alpha-quartz silicon dioxide, Ga<sub>Si</sub>–N<sub>O</sub> complex, charge 0, spin 1, about C1 symmetry, nucleus: O with 2 Si at 1.59 to 1.63 Å, 2.7 Å from the atom with the most spin; r2SCAN on HSE06 geometries; quadrupolar coupling constant χ of oxygen-17: -4.81 MHz; integrated spin magnetization in the atom's Voronoi volume: 0.018 electrons
monoclinic hafnia (P2<sub>1</sub>/c), H<sub>i</sub>–N<sub>i</sub> complex, charge +1, spin 1/2, about C1 symmetry, nucleus: O with 3 Hf at 2.05 to 2.16 Å, 2.4 Å from the atom with the most spin; r2SCAN on HSE06 geometries (remark: this charge is never the stable one); quadrupolar coupling constant χ of oxygen-17: 0.56 MHz; integrated spin magnetization in the atom's Voronoi volume: 0.102 electrons
sinoite (disilicon dinitride oxide), Sb<sub>Si</sub>, charge 0, spin 1/2, about C1 symmetry, nucleus: O with 1 Si at 1.64 Å and 1 Sb at 1.98 Å, 1.98 Å from the atom with the most spin; r2SCAN on HSE06 geometries; quadrupolar coupling constant χ of oxygen-17: 4.17 MHz; integrated spin magnetization in the atom's Voronoi volume: 0.220 electrons
monoclinic zirconium dioxide, As<sub>Zr</sub>, charge -2, spin 1/2, about C1 symmetry, nucleus: O with 3 Zr at 2.05 to 2.16 Å, 2.42 Å from the atom with the most spin; DD-PBE0 on HSE06 geometries (remark: this charge is never the stable one; the sign means little, as η is near 1); quadrupolar coupling constant χ of oxygen-17: 0.68 MHz
alpha-aluminum oxide, C<sub>Al</sub>, charge +3, spin 1, about C1 symmetry, nucleus: O with 4 Al at 1.87 to 2.06 Å, 2.44 Å from the atom with the most spin; r2SCAN on HSE06 geometries (remark: the sign means little, as η is near 1); quadrupolar coupling constant χ of oxygen-17: -1.39 MHz
beta-Ga2O3 (C2/m), Zn on Ga's site, charge +1, spin 1, on the Ga site with 4 O at a mean 1.84 Å, about Cs symmetry, nucleus: O with 2 Ga at 1.91 to 2.04 Å and 1 Zn at 2.01 Å, with the most spin, mean of 2 alike; r2SCAN on HSE06 geometries; quadrupolar coupling constant χ of oxygen-17: -7.56 MHz; integrated spin magnetization in the atom's Voronoi volume: 0.624 electrons
wurtzite zinc(II) oxide (P6<sub>3</sub>mc), Co<sub>Zn</sub>, charge +1, spin 2, about Cs symmetry, nucleus: O with 1 Co at 1.89 Å and 3 Zn at 2.02 to 2.03 Å, 1.89 Å from the atom with the most spin, mean of 3 alike; PBEsol on HSE06 geometries (remark: not a gapped ground state in this method; the sign means little, as η is near 1); quadrupolar coupling constant χ of oxygen-17: 0.62 MHz